At the RPBE on r²SCAN geometries level, amorphous Ta₂N with one added Ge atom (largest interstitial voids as initial sites, relaxed, arithmetic mean over sites) (remark: not checked against measurements; a learned potential made the glass; the glass settled further at some sites) shows a solution energy relative to bulk Ge of -0.17 eV.
According to RPBE on r²SCAN geometries, amorphous ZrB₂ with one added Y atom (largest interstitial voids as initial sites, relaxed, arithmetic mean over sites) (remark: not checked against measurements; a learned potential made the glass; the glass settled further at some sites) has a solution energy relative to bulk Y of 1.45 eV.
According to optB86b-vdW on r²SCAN geometries, Ta on Ti's site in TiSi2 [Cmcm] (rich limits set by the pure elements or spontaneous vacancies, ignoring other compounds) (remark: not checked against measurements) has a heat of solution of bulk tantalum at the Ti-rich limit of 0.76 eV and a heat of solution of bulk tantalum at the Si-rich limit of -0.94 eV.
At the HSE06 on r²SCAN geometries level, an interstitial Ca atom in borosilicate glass with a B:Si ratio of 4:15 (in charge state +1, E_F = (E_VBM + E_CBM)/2, averaged over the most favourable site per cell) (remark: not checked against measurements; the glass is a bond-switching model; charge or spin leaves the guest in some cells) shows an insertion energy relative to an isolated Ca atom of -2.37 eV.
At the r²SCAN+rVV10 on r²SCAN geometries level, amorphous Al₃O₃N with one added Ti atom (in charge state +3, E_F = (E_VBM + E_CBM)/2, averaged over the most favourable site per cell) (remark: not checked against measurements; a learned potential made the glass; the glass settled further in some cells) shows a solution energy relative to bulk Ti of -0.24 eV and an insertion energy relative to an isolated Ti atom of -5.12 eV.
At the PBEsol on r²SCAN geometries level, a Zn_{Co} center in cobalt disilicide [Fm3̄m] (chemical-potential range limited by precipitation of the pure elements or by vacancies forming spontaneously, without other compounds as competing phases) (remark: not checked against measurements) shows a heat of solution of bulk zinc at the Co-rich limit of 2.26 eV and a heat of solution of bulk zinc at the Si-rich limit of 0.52 eV.
At the RPBE on r²SCAN geometries level, Ge on C's site in MoC [P-6m2] (remark: not checked against measurements) shows a Ge impurity formation energy, referenced to bulk Ge and diamond of 3.85 eV.
At the r2SCAN level, a La_{Mo} center in AlMo₃ [Pm3̄n] (remark: not checked against measurements) shows a dissolution energy of La with elemental bulk La and Mo as reference states of 4.06 eV.